| Crystal | Symmetry | System | Method | Remark | Result |
|---|---|---|---|---|---|
| Cs3Mo2Br9 | P63/mmc | - | r2SCAN+U+rVV10 | - | Cs RMS displacement per axis at 298 K 0.168 Å; Mo RMS displacement per axis at 298 K 0.126 Å; Br RMS displacement per axis at 298 K 0.154 Å |
| Y6Ge3S14 | No. 143 | n-type carriers | r2SCAN + spin-orbit coupling | - | Seebeck coefficient (1e+18 cm⁻³ doping, 900 K) -706 μV K⁻¹; Seebeck coefficient (1e+19 cm⁻³ doping, 900 K) -510 μV K⁻¹; Seebeck coefficient (1e+20 cm⁻³ doping, 900 K) -313 μV K⁻¹; Seebeck coefficient (1e+21 cm⁻³ doping, 900 K) -124 μV K⁻¹ |
| Ba3AlAs3 | Cmce | at 600 K | r2SCAN+rVV10 | - | intragranular κ_lat along the a axis (grain size 100 nm) 0.55 W/(m·K); κL along b in a single 100 nm grain 0.52 W/(m·K); lattice contribution to the thermal conductivity along c within one grain of size 100 nm 0.55 W/(m·K) |
| La2CuZnAs2O2 | No. 115 | - | r2SCAN | - | average vibrational frequency of the lanthanum atoms 132 cm⁻¹; average vibrational frequency of the copper atoms 110 cm⁻¹; average vibrational frequency of the zinc atoms 133 cm⁻¹; average vibrational frequency of the arsenic atoms 148 cm⁻¹; average vibrational frequency of the oxygen atoms 371 cm⁻¹ |
| boron iodide | No. 176 | - | r2SCAN+rVV10 | - | mean on-site interatomic force constant (IFC) for B 216 N/m; mean on-site interatomic force constant (IFC) for I 95 N/m |
| Mn11Pd21 | No. 123 | at 300 K | r2SCAN | metallic, and in good metals electrons carry most of the heat; the lattice part leaves out scattering by electrons, so may be too high | κL 4.1 W/(m·K); isotopically pure lattice thermal conductivity 4.2 W/(m·K); lattice thermal conductivity at a crystallite size of 100 nm 3.3 W/(m·K); lattice thermal diffusivity 1.5 mm²/s; isochoric volumetric heat capacity 2.66 MJ/(m³ K); heat-capacity-weighted anharmonic linewidth (% of frequency) 1.7 |
| Ga7BN8 | Cm | - | r2SCAN | - | maximum longitudinal piezoelectric stress coefficient 0.63 C/m²; maximum longitudinal piezoelectric strain coefficient 1.9 pC/N; max. shear d coefficient 3.2 pC/N; absolute value of the hydrostatic piezoelectric modulus dh 0.1 pC/N; maximum longitudinal piezoelectric voltage coefficient 19.4 mV m/N; maximum thickness-mode electromechanical coupling coefficient k_t² 0.9 % |
| Mg2TaN3 | No. 36 | - | r2SCAN | - | r.m.s. amplitude of vibration of magnesium parallel to the a axis at 298 K 0.074 Å; root mean square displacement (RMSD) of Mg along the crystallographic b axis at 298 K 0.073 Å; rms thermal displacement of Mg atoms parallel to c at 298 K 0.086 Å; r.m.s. amplitude of vibration of tantalum parallel to the a axis at 298 K 0.058 Å; root mean square displacement (RMSD) of Ta along the crystallographic b axis at 298 K 0.056 Å; rms thermal displacement of Ta atoms parallel to c at 298 K 0.067 Å |
| BaNiMo2O8 | No. 148 | - | r2SCAN+U | - | constant-volume specific heat (Cv, 298 K) 0.439 J/g·K |
| SrCaN2 | No. 12 | at 300 K | r2SCAN | - | 50% thermal conductivity accumulation frequency 66 cm⁻¹; 90% thermal conductivity accumulation frequency 187 cm⁻¹ |
| rubidium hexafluoroarsenate | No. 148 | - | r2SCAN | without LO-TO splitting | highest optical phonon frequency at Γ 676 cm⁻¹ |
| LiScGeO4 | Pnma | - | r2SCAN | - | heat of formation -2.69 eV/atom |
| potassium fluorozirconate | No. 15 | - | r2SCAN | - | r.m.s. amplitude of vibration of fluorine parallel to the a axis at 298 K 0.126 Å; root mean square displacement (RMSD) of F along the crystallographic b axis at 298 K 0.122 Å; rms thermal displacement of F atoms parallel to c at 298 K 0.134 Å |
| SrPdP2O7 | No. 74 | - | r2SCAN | - | frequency of the strongest IR mode 985 cm⁻¹; IR intensity of the most intense mode 1651 km/mol; infrared intensity sum 6653 km/mol; highest polar LO phonon frequency 1262 cm⁻¹ |
| Cu2InGaS4 | No. 121 | holes | r2SCAN + spin-orbit coupling | The undoped crystal's own electrons and holes change the coefficient by 10 μV/K or more up to 10¹⁸ per cm³ at 600 K and up to 10¹⁹ at 900 K, and the second set's often at heavier doping and lower temperature too. Those values, of which some even have their sign reversed, hang on the gap, and on giving electrons and holes the same relaxation time. r2SCAN usually makes a gap too narrow. HSE06 gives these bands a gap of 1.42 eV | Seebeck coefficient (1e+18 cm⁻³ doping, 300 K) 562 μV K⁻¹; Seebeck coefficient (1e+19 cm⁻³ doping, 300 K) 368 μV K⁻¹; Seebeck coefficient (1e+20 cm⁻³ doping, 300 K) 194 μV K⁻¹; Seebeck coefficient (1e+21 cm⁻³ doping, 300 K) 75 μV K⁻¹ |
| LaPd | Cmcm | - | r2SCAN | - | average vibrational frequency of the lanthanum atoms 86 cm⁻¹; average vibrational frequency of the palladium atoms 81 cm⁻¹ |